First-principles data

ZrO2:(Ga,Nb) in the polar Pca2₁ phase, on 3.12% and 3.12% of cation sites respectively, stress-free, one quasi-random Zr30GaNbO64 cell
functional: DFT-PBEsol
mean static permittivity (at fixed strain): 27.3
static permittivity along the long axis a (at fixed strain): 22.9
static permittivity along b (at fixed strain): 29.9
static permittivity along the polar axis c (at fixed strain): 29.0

dual cation-doped m-HfO2 (P21/c) with Al on 6.25% and Ti on 3.12% of cation sites and charge-compensating vacancies on 1.56% of O sites, stress-free, one quasi-random Hf29Al2TiO63 cell
functional: r2SCAN+rVV10
mean static permittivity (at fixed strain): 17.9
lowest principal static permittivity (at fixed strain): 14.6
middle principal static permittivity (at fixed strain): 18.4
highest principal static permittivity (at fixed strain): 20.8

rutile cell of 8 TiO2 formula units with 2 Ti replaced with Al and 1 O atom removed, lowest arrangement found, (101) film at -1% biaxial strain, space group P1, the ideal rutile cell's axes, single domain at 0 K and fixed strain
functional: DFT-PBEsol
remark: the same calculation in r2SCAN+rVV10 missed its lab check; undoped rutile TiO2 comes out much too soft
mean static permittivity: 44.3
static permittivity normal to the film: 65.3
static permittivity along a: 30.5
static permittivity along b: 29.9
static permittivity along c: 72.4

Sc-doped polar orthorhombic Hf0.5Zr0.5O2 (Pca2₁) with Sc on 12.5% of cation sites and charge-compensating vacancies on 3.12% of O sites, (111) film at 0% biaxial strain, one quasi-random Hf14Zr14Sc4O62 cell
functional: r2SCAN+rVV10
remark: not checked against measurements
mean static permittivity (at fixed strain): 28.5
static permittivity normal to the film (at fixed strain): 27.7
mean optical permittivity: 4.80
static permittivity along the long axis a (at fixed strain): 20.3
static permittivity along b (at fixed strain): 25.2
static permittivity along the polar axis c (at fixed strain): 39.9

t-HfO2 (space group P42/nmc) with 6.25% La on cation sites, 1.56% compensating V_O and 3.12% uncompensated V_O, each per O site, stress-free, one quasi-random Hf30La2O61 cell
functional: r2SCAN+rVV10
remark: this method missed its lab check; the tetragonal cell is distorted, and is tetragonal only on average
mean static permittivity (at fixed strain): 31.7
lowest principal static permittivity (at fixed strain): 25.5
middle principal static permittivity (at fixed strain): 30.4
highest principal static permittivity (at fixed strain): 39.2

polar orthorhombic (Pca21) Hf0.5Zr0.5O2 with Se on 3.12% of the anion sites, stress-free, one quasi-random Hf16Zr16O62Se2 cell
functional: DFT (LDA)
mean static permittivity (at fixed strain): 25.0
static permittivity along the long axis a (at fixed strain): 21.8
static permittivity along b (at fixed strain): 25.9
static permittivity along the polar axis c (at fixed strain): 27.3

m-phase ZrO2 (P21/c) containing silicon at 6.25% and titanium at 6.25% of all cations, stress-free, one quasi-random Zr28Si2Ti2O64 cell
functional: r2SCAN+rVV10
remark: the monoclinic phase is strongly distorted
mean static permittivity (at fixed strain): 20.7
lowest principal static permittivity (at fixed strain): 17.2
middle principal static permittivity (at fixed strain): 21.5
highest principal static permittivity (at fixed strain): 23.5

Gd-doped m-HfO2 (P21/c), 12.5 cat% Gd, with 3.12% compensating O vacancies, clamped to the polar phase's (001) plane at 0% biaxial strain, in its own lowest orientation, one quasi-random Hf28Gd4O62 cell
functional: DFT (LDA)
remark: not checked against measurements
mean static permittivity (at fixed strain): 17.2
static permittivity normal to the film (at fixed strain, with its long axis along the film's normal and its twofold axis in the film's plane): 15.0
mean optical permittivity: 4.89
lowest principal static permittivity (at fixed strain): 14.8
middle principal static permittivity (at fixed strain): 18.1
highest principal static permittivity (at fixed strain): 18.9

monoclinic (P21/c) Hf0.5Zr0.5O2 with La on 6.25% of the cation sites, Ti on 3.12% of the cation sites and compensating vacancies on 1.56% of the O sites, stress-free, one quasi-random Zr15Hf14La2TiO63 cell
functional: r2SCAN+rVV10
mean static permittivity (at fixed strain): 19.6
lowest principal static permittivity (at fixed strain): 16.5
middle principal static permittivity (at fixed strain): 20.2
highest principal static permittivity (at fixed strain): 21.9

t-phase (P42/nmc) HfO2 with Zr dopants on 25% of cation sites filling adjacent cation planes in turn, planes normal to c in the polar phase, stress-free, Hf24Zr8O64 cell
functional: DFT-r2SCAN
remark: the same calculation in r2SCAN+rVV10 missed its lab check; functionals disagree widely
mean static permittivity (at fixed strain): 95.4
lowest principal static permittivity (at fixed strain): 17.2
middle principal static permittivity (at fixed strain): 129.7
highest principal static permittivity (at fixed strain): 139.2

ZrO2, tetragonal, S.G. P42/nmc, cation sites 3.12% La and 3.12% Nb, stress-free, one quasi-random Zr30LaNbO64 cell
functional: r2SCAN+rVV10
remark: this method missed its lab check
mean static permittivity (at fixed strain): 49.9
lowest principal static permittivity (at fixed strain): 19.2
middle principal static permittivity (at fixed strain): 61.8
highest principal static permittivity (at fixed strain): 68.7

layered Ruddlesden-Popper perovskite Sr4Ti3O10, (001) film at -0.5% biaxial strain, space group Cmce, the ideal Ruddlesden-Popper cell's axes a ≤ b, single domain at 0 K and fixed strain
functional: DFT-PBEsol
remark: the same calculation in r2SCAN+rVV10 missed its lab check
mean static permittivity: 185
static permittivity normal to the film: 42.5
static permittivity along a: 256
static permittivity along b: 256
static permittivity along c: 42.5